Calculated properties

DFT-r2SCAN predicts that ZrAgCu [I4mm, No. 107] has a lattice constant a of 3.398 Å, a lattice constant c of 8.871 Å, a density of 8.514 g/cm³ and a mean distance to the nearest neighbour of 2.756 Å.

DFT-PBEsol gives MgSc4C2S [P-6m2, No. 187] a lattice constant a of 3.357 Å, a lattice constant c of 14.05 Å, a density of 3.151 g/cm³ and a mean distance to the nearest neighbour of 2.450 Å.

DFT-r2SCAN predicts that Pt3Ge2 [Cmcm] has a lattice constant a of 3.479 Å, a lattice constant b of 12.24 Å, a lattice constant c of 7.600 Å, a density of 14.99 g/cm³, a mean distance to the nearest neighbour of 2.567 Å and a mean distance from Ge to its 7 nearest neighbours of 2.594 Å.

DFT-PBEsol predicts that YWO4 [Cmmm, No. 65] has a lattice constant a of 6.788 Å, a lattice constant b of 6.909 Å, a lattice constant c of 3.285 Å, a density of 7.259 g/cm³ and a mean distance to the nearest neighbour of 1.995 Å.

DFT-r2SCAN predicts that IrRh [P-6m2, No. 187] has a lattice constant a of 2.715 Å, a lattice constant c of 4.385 Å, a density of 17.50 g/cm³ and a mean distance to the nearest neighbour of 2.695 Å.

DFT-r2SCAN predicts that GeSi3 [R-3m, No. 166] has a lattice constant a of 3.885 Å, a lattice constant c of 38.05 Å, a density of 3.143 g/cm³ and a mean distance to the nearest neighbour of 2.365 Å.

DFT-r2SCAN gives Sc3Pt2 [P-3m1, No. 164] a lattice constant a of 4.560 Å, a lattice constant c of 5.634 Å, a density of 8.593 g/cm³ and a mean distance to the nearest neighbour of 2.773 Å.

DFT-r2SCAN gives ditantalum silicide [P-3m1, No. 164] a lattice constant a of 3.336 Å, a lattice constant c of 5.449 Å, a density of 12.33 g/cm³, a mean distance to the nearest neighbour of 2.545 Å and a mean distance from Si to its 6 nearest neighbours of 2.545 Å. In the lab, Ta2Si (C16, I4/mcm) shows a density of 13.5 g/cm³ (calculated from lattice constants).

DFT-HSE06 predicts that MgCdSnS3 [P3m1, No. 156] (+0.5% biaxial strain in the (11-20) plane) has a lattice constant a of 3.891 Å, a lattice constant c of 9.652 Å, a density of 4.635 g/cm³, a mean distance to the nearest neighbour of 2.714 Å, a shortest distance from Mg to its first shell of neighbours of 2.645 Å and a longest distance from Mg to its first shell of neighbours of 2.685 Å.

DFT-r2SCAN gives Ti3Mo2Pt [P4/mmm] (at 2 GPa) a lattice constant a of 3.165 Å, a lattice constant c of 9.281 Å, a density of 9.479 g/cm³, a mean distance to the nearest neighbour of 2.707 Å, a shortest distance from Ti to its first shell of neighbours of 2.693 Å and a longest distance from Ti to its first shell of neighbours of 3.165 Å.

DFT-r2SCAN predicts that Y2ScZrP4 [P2/m, No. 10] has a lattice constant a of 6.706 Å, a lattice constant b of 3.868 Å, a lattice constant c of 6.727 Å, a density of 4.416 g/cm³, a mean distance to the nearest neighbour of 2.710 Å and a β of the conventional cell of 109.3 °.

DFT-r2SCAN predicts that Ga2AlN3 [P3m1, No. 156] (+3% uniaxial strain along [0001]) has a lattice constant a of 3.139 Å, a lattice constant c of 7.958 Å, a density of 5.096 g/cm³, a mean distance to the nearest neighbour of 1.933 Å, a shortest distance from N to its first shell of neighbours of 1.917 Å and a longest distance from N to its first shell of neighbours of 2.001 Å.

DFT-HSE06 predicts that AgSiP [R3m, No. 160] has a lattice constant a of 3.482 Å, a lattice constant c of 17.78 Å, a density of 4.453 g/cm³ and a mean distance to the nearest neighbour of 2.324 Å.

DFT-r2SCAN gives ScPd2AgGa2 [P-3m1, No. 164] a lattice constant a of 4.398 Å, a lattice constant c of 5.857 Å, a density of 8.547 g/cm³ and a mean distance to the nearest neighbour of 2.663 Å.

DFT-r2SCAN predicts that Mg2ZnAs2 [P3m1, No. 156] (-0.75% biaxial strain in the (0001) plane) has a lattice constant a of 4.107 Å, a lattice constant c of 6.761 Å, a density of 4.436 g/cm³, a mean distance to the nearest neighbour of 2.593 Å, a shortest distance from Zn to its first shell of neighbours of 2.524 Å and a longest distance from Zn to its first shell of neighbours of 2.962 Å.

r²SCAN+D3(BJ) gives CdI2-type hafnium disulfide (+1% biaxial strain in the (0001) plane) a lattice constant a of 3.656 Å, a lattice constant c of 5.838 Å, a density of 5.962 g/cm³, a mean distance to the nearest neighbour of 2.542 Å, a shortest distance from S to its first shell of neighbours of 2.542 Å and a longest distance from S to its first shell of neighbours of 2.542 Å. In experiments on unstrained HfS2 (CdI2 type, P-3m1), a = 3.635 Å. In experiments on unstrained HfS2 (P-3m1), the density is 6.03 g/cm³.